Substitutional iridium on the silicon site in β-silicon nitride was studied in r2SCAN, where its minimum Ir–N interatomic distance in charge state -3 equals 1.86 angstrom, its magnitude of the Ir displacement from its lattice site for defect charge -3 equals 0.93 angstrom, its minimum Ir–N interatomic distance in charge state -4 equals 1.96 angstrom, its magnitude of the Ir displacement from its lattice site for defect charge -4 equals 0.93 angstrom, its minimum Ir–N interatomic distance in charge state -5 equals 2.05 angstrom and its magnitude of the Ir displacement from its lattice site for defect charge -5 equals 0.85 angstrom.